Computed values

When Y3Rh5Ga2 [P4/mbm] is calculated with r²SCAN, the real relative permittivity (n² − k²) at 633 nm is -3.3 and the imaginary part of the dielectric constant at a wavelength of 633 nm is 16.